At the r2SCAN+rVV10 level, Ti/Pt(111) (single adatom) (without surface reaction) (remark: this method missed its lab check; the program warned about an electronic state) shows an Eb = E_slab + E_atom − E_slab+atom of 6.65 eV.
At the r2SCAN+rVV10 level, a single Mn adatom on clean TaC(100) (without surface reaction) (remark: this method missed its lab check) shows an Eb = E_slab + E_atom − E_slab+atom of 2.19 eV.
According to DFT (PBEsol), an adsorbed In monomer on the p(2×2) buckled-dimer phase of clean Si(100) (without surface reaction) (remark: the same calculation in r2SCAN+rVV10 missed its lab check) has an Eb = E_slab + E_atom − E_slab+atom of 2.89 eV.
According to r2SCAN+rVV10, a lone Pd adatom on the H-terminated 4H-SiC(0001) surface, one H per top-layer Si (adsorbate–surface reactions permitted) (remark: this method missed its lab check; it reacts with the surface, and a lower structure may well be missing) has an Eb = E_slab + E_atom − E_slab+atom of 2.72 eV.
According to rev-vdW-DF2, a single Fe adatom on bare Ge(100), with buckled dimers (p(2×2)) (including any reaction with the surface) (remark: the same calculation in r2SCAN+rVV10 missed its lab check; may include a change of the surface itself; an atom lies within the surface; it reacts with the surface, and a lower structure may well be missing) has an Eb = E_slab + E_atom − E_slab+atom of 4.31 eV.
At the DFT (PBEsol) level, an isolated Zn adatom on O-covered W(110) (0.5 ML O in threefold hollows, 2×1 structure) (without surface reaction) (remark: the same calculation in r2SCAN+rVV10 missed its lab check) shows an Eb = E_slab + E_atom − E_slab+atom of 1.08 eV.
According to r2SCAN+rVV10, an isolated In adatom on single-layer MoSe2 (without surface reaction) (remark: this method missed its lab check) has an Eb = E_slab + E_atom − E_slab+atom of 1.22 eV.
According to HSE06+D3(BJ)//r2SCAN+rVV10, a single Nb adatom on monolayer 1T-PtSe2 (including any reaction with the surface) (remark: the same calculation in r2SCAN+rVV10 missed its lab check; an atom lies within the surface; includes a reaction with the surface) has an Eb = E_slab + E_atom − E_slab+atom of 6.19 eV.
According to DFT (PBEsol), a single Sb adatom on bare RuO2(110) (unreacted with the surface) (remark: the same calculation in r2SCAN+rVV10 missed its lab check; the slab's magnetism may be an artefact) has an Eb = E_slab + E_atom − E_slab+atom of 3.12 eV.
According to rev-vdW-DF2, a single Zn adatom on low-cristobalite SiO2(101) with 4.9 F per nm² (without surface reaction) (remark: the same calculation in r2SCAN+rVV10 missed its lab check) has an Eb = E_slab + E_atom − E_slab+atom of 0.11 eV.